RPBE//rev-vdW-DF2 run on CH3CCH* dissociation to CH3CC* and H* on the Al/Ni-terminated NiAl(110) surface at a preadsorbed Al(CH3) coverage of 5.3 nm⁻², simulation cell of 0.94 nm² in the surface plane (remark: the layer rearranges into a higher form than its reference, and a lower one may exist) finished: activation energy from the adsorbed reactant = 1.67 eV, Ea of the reverse step, with the products adsorbed apart as the reference = 1.34 eV, ΔΔE_TS (covered − clean, each vs. gas phase) = 0.92 eV
r²SCAN+rVV10//rev-vdW-DF2 run on surface reaction SiH2Cl2_ad → SiHCl2_ad + H_ad on Si-terminated TaSi2(10-12) in the presence of 17.7 coadsorbed Ta per nm², simulation cell of 1.53 nm² in the surface plane (remark: the same calculation in rev-vdW-DF2 missed its lab check on clean surfaces' barriers; the surface itself rearranges; an adsorbed state may be short-lived; it may split as it lands; the layer has a lower arrangement that the search missed; the barrier may be far too high, as the path may not begin at the reactant's lowest pose; the saddle is mainly another motion than the bond's breaking; further bonds break past the saddle) finished: activation energy from the adsorbed reactant = 2.78 eV
RPBE//rev-vdW-DF2 run on AlClI2(ads) → AlClI(ads) + I(ads) on Al/Cu-terminated η2-CuAl(001) in the b < c < a axis setting finished: activation energy from the adsorbed reactant = 0.33 eV, ETS − E(gas-phase reactant) = -1.11 eV
RPBE//rev-vdW-DF2 run on Mo((CH3)3CN)2(N(CH3)2)2* → Mo((CH3)3CN)(N(CH3)2)2* + (CH3)3CN* on Mo(321) with 5.4 CO/nm² preadsorbed, simulation cell of 1.67 nm² in the surface plane (remark: the barrier may be far too high, as the path may not begin at the reactant's lowest pose; the layer rearranges into a higher form than its reference, and a lower one may exist; the reactant is unbound in this method, so this means little) finished: activation energy from the adsorbed reactant = 0.94 eV
RPBE//rev-vdW-DF2 run on the reaction HfH(NH2)Cl2* → HfH(NH2)Cl* + Cl* on Hf/N-terminated HfN(100) finished: activation energy from the adsorbed reactant = 0.88 eV
rev-vdW-DF2 run on the reaction Al(CH3)I2* → AlI2* + CH3* on Al-terminated D023-ZrAl3(110) (remark: this method missed its lab check) finished: activation energy from the adsorbed reactant = 0.06 eV, ETS − E(gas-phase reactant) = -1.95 eV
optB88-vdW//rev-vdW-DF2 run on the reaction C2H2* → CHC* + H* on Al/Cu-terminated θ-CuAl2(101) (remark: the same calculation in rev-vdW-DF2 missed its lab check) finished: activation energy from the adsorbed reactant = 1.80 eV, ETS − E(gas-phase reactant) = -0.23 eV
RPBE//rev-vdW-DF2 run on loss of one I atom from adsorbed SiIOH to the surface, forming SiOH* and I*, on Si-terminated Mo5Si3(110) finished: activation energy from the adsorbed reactant = 0.38 eV
rev-vdW-DF2 run on Al–H bond cleavage in adsorbed AlH on Ni(111), leaving Al* and H* (remark: this method missed its lab check; the saddle is mainly another motion than the bond's breaking) finished: activation energy from the adsorbed reactant = 0.73 eV
RPBE//rev-vdW-DF2 run on NH3(ad) → NH2(ad) + H(ad) on EtCp/Ru(10-15) (EtCp precoverage 1.8 × 10¹⁴ cm⁻²), simulation cell of 1.69 nm² in the surface plane finished: activation energy from the adsorbed reactant = 0.95 eV, Ea of the reverse step, with the products adsorbed apart as the reference = 1.75 eV
optB88-vdW//rev-vdW-DF2 run on reaction Rh(C2H4)2(Cp)* → Rh(cyclo[CCHCHCHCH])(C2H4)2* + H* on Rh(111) precovered with 7.6 CO per nm², simulation cell of 1.57 nm² in the surface plane (remark: the same calculation in rev-vdW-DF2 missed its lab check on clean surfaces' barriers) finished: activation energy from the adsorbed reactant = 0.89 eV, ΔΔE_TS (covered − clean, each vs. gas phase) = -0.49 eV
rev-vdW-DF2 run on reaction (Cp)* → cyclo[CCHCHCHCH]* + H* on Si-terminated hexagonal MoSi2(10-11) (remark: this method missed its lab check) finished: activation energy from the adsorbed reactant = 1.22 eV